First-principles data

Within rev-vdW-DF2, SiH3 on the Ru/Si-terminated CsCl-type RuSi(110) surface is found to have a shortest bond from adsorbate Si to surface Ru of 2.41 Å, a shortest bond from adsorbate H to surface Ru of 1.74 Å and a longest Si-H bond length within the adsorbate of 1.72 Å.
Within scalar-relativistic r2SCAN, a neutral Ni atom interacting with a neutral Re atom in vacuum (lowest electronic state found, spin-unrestricted) is found to have a net number of unpaired spins (0.35 Å apart) of 1, a net number of unpaired spins (0.4 Å apart) of 1, a net number of unpaired spins (0.45 Å apart) of 1, a net number of unpaired spins (0.5 Å apart) of 3, a net number of unpaired spins (0.6 Å apart) of 3 and a net number of unpaired spins (0.7 Å apart) of 3.
Within PBE0-D3(BJ)//ωB97X-D3(BJ), the gas-phase dissociative electron attachment e⁻ + MgEt2 → MgEt⁻ + C2H5 (remark: not checked against measurements) is found to have a thermochemical threshold energy at 0 K of 1.35 eV.
Aluminum-site cerium (Ce(Al)) in α-Al2O3 (with the pure elements as reservoirs) was studied in r2SCAN with HSE06 band edges (remark: not checked against measurements), where its formation energy with Fermi level in mid gap equals 2.97 eV and its most stable charge with Fermi level in mid gap equals 1 e.
Within PBEsol at r2SCAN's lattice, Al on Si's site next to N on O's site in α-quartz SiO2 (P3221) (charge 0, C1 symmetry) is found to have a mean distance from Al to 3 O neighbours (for the defect's Al) of 1.712 Å and a bond length N-Si (at the defect) of 1.753 Å.
SiH4* → SiH3* + H* on Cl-precovered Co/Si-terminated CoSi(100) (8.5 Cl/nm²) (1.17 nm² cell) was studied in RPBE//rev-vdW-DF2 (remark: the surface itself rearranges; the reactant is unbound in this method, so this means little), where its activation barrier from the adsorbed reactant equals 1.65 eV.
Within r2SCAN+rVV10//rev-vdW-DF2, the reaction Al(N(CH3)2)(CH3)2* → Al(CH3)2* + N(CH3)2* on Mo(321) (remark: the same calculation in rev-vdW-DF2 missed its lab check) is found to have an activation barrier from the adsorbed reactant of 0.12 eV and an energy of the transition state relative to the gas-phase reactant of -3.31 eV.
Within ωB97M-V//ωB97X-D3(BJ), gaseous Ir(allyl)(CO)3 (name: (allyl)tricarbonyliridium) (remark: not checked against measurements) is found to have a vertical ionization energy of 8.13 eV, an adiabatic ionization energy of 7.46 eV, an adiabatic electron affinity (the anion is rearranged) of 0.65 eV and an anion vertical detachment energy (the anion is rearranged) of 1.49 eV.
Within BEEF-vdW on rev-vdW-DF2 geometries, an ordered monolayer of the phosphonic acid C4H11O3P (R-PO(OH)2 → RPO3* + H2, R = butyl) on bare Co(0001) substrate (3.81 molecules per nm², 1 per cell) (remark: not checked against measurements; uncertain by about 0.2 μB) is found to have a change in the ferromagnetic slab's spin moment on coating of 0.3 μB per molecule.
interstitial H near the interface of SiO2 on the polar faces of GaN (3.4 Å into the amorphous SiO2 from interface 2, the N face, (000-1), of GaN against SiO2, bonded to 1 O at charge +1, bonded to 1 Ga at charge -1, Fermi level at the VBM of GaN, against H2 molecules) was studied in HISS (remark: one site in one model; not checked against measurements), where its formation energy (charge +1) equals -3.33 eV.
An ordered substitutional alloy with Sb occupying 1/16 of the Si sites in Si (Fd-3m) (neutral Si15Sb cell of symmetry F-43m, in tension along [111], other stresses relaxed) was studied in HSE06 on r2SCAN geometries (remark: on a coarse k-mesh that may miss the band edges), where its band gap (from the highest filled to the lowest empty level, so zero if the guest adds carriers, at r2SCAN's highest stress) equals 0.00 eV.
the NH3-facilitated splitting of the Si–N linkage of Si(NH2)3-N(SiH3)2 (a molecular model of silicon nitride) by water in aqueous media (3 further explicit waters, etchant at 1 mol/L, associative path) was studied in B3LYP-D4/C-PCM (remark: this method missed its lab check; ωB97M-V's Si-N barriers are far below those from measured etch rates), where its Gibbs energy rise at 25 °C (between the two points that set ωB97M-V's barrier) equals 78.8 kJ/mol.
Within PBEsol ΔSCF on r2SCAN+rVV10 geometries, a C atom (bonded to 3 H and O) of intact adsorbed SiMe3(OMe) on hydroxyl-covered monoclinic HfO2(-111) with OH densities of 2.3 nm⁻² (terminal) and 2.3 nm⁻² (bridging) (coverage 0.76 per nm²) (remark: its lab check passed, but had no case like this; at best metastable, as a reacted form is lower) is found to have a core-level C 1s binding energy (from the vacuum level of the adsorbate-free surface, calibrated to one measured line) of 291.71 eV.
Within HISS, a zinc-on-gallium antisite defect (Zn(Ga)) in InGaZnO4 (P2/m) (with its cations ordered, net spin 1 μB at charge 0 and 0 μB at charge -1) is found to have a mass-weighted displacement ΔQ between the charge states (0/-1) of 2.98 amu^½ Å and a largest displacement of an atom between the charge states (0/-1) of 0.15 Å.
The reaction N-H* + SiH3(NMe2) → N-SiH3* + HNMe2 (first ligand exchange) on β-Si3N4(0001) surface with 6.0 NH2/nm² and 6.0 NH/nm² (1.50 nm² cell) was studied in transition-state theory on HSE06-D3(BJ)//r2SCAN+rVV10 (remark: r2SCAN+rVV10 missed its lab check on barriers), where its log10 of the rate of crossing the barrier in s⁻¹ (from the gas at 1 Torr, per free site, 100 °C) equals -8.6, its log10 of the rate of crossing the barrier in s⁻¹ (from the gas at 1 Torr, per free site, 200 °C) equals -6.7, its log10 of the rate of crossing the barrier in s⁻¹ (from the gas at 1 Torr, per free site, 300 °C) equals -5.5, its log10 of the rate of crossing the barrier in s⁻¹ (from the gas at 1 Torr, per free site, 400 °C) equals -4.6, its log10 of the rate constant of crossing the barrier in s⁻¹ (from the adsorbed state, 100 °C) equals -1.9 and its log10 of the rate constant of crossing the barrier in s⁻¹ (from the adsorbed state, 200 °C) equals 0.9.
Within r2SCAN, H interstitial in amorphous In-Ga-Zn-O (In:Ga:Zn = 1:1:4) (Fermi level at the conduction band minimum, against ½H2) (remark: a learned potential made the glass; not checked against measurements) is found to have a standard deviation over sites of the formation energy (charge +1) of 0.20 eV and a standard deviation over sites of the formation energy (charge -1, counting only the hydride at -1) of 0.29 eV.